First-principles data

DFT-PBEsol gives BaRuPtO$_6$ (barium ruthenium platinum oxide) [#162] a density of states within about 0.4 eV of the Fermi level of 0.620 states/eV per atom and an energy relative to the P312 order of 2.183 meV/atom.